Computed values

compound & symmetry & case & functional & remark & result \\
\hline
F interstitial at the (101) twin boundary of MnP-type NiSi & - & 0.99 solute atoms per nm² & r2SCAN meta-GGA & a lower structure may exist & shortest F-Si distance 1.74 Å; shortest F-Ni distance 2.00 Å; Bader charge of the F solute -0.90 e; expansion normal to the boundary, relative to the clean one 0.07 Å \\
TaSi2 & P6222, hexagonal & interstitial F, another low site, F next to 2 Si and 1 Ta, 1.16 Å from the nearest ideal Si site & r2SCAN meta-GGA & - & shortest F-Si distance 1.80 Å; shortest F-Ta distance 2.12 Å \\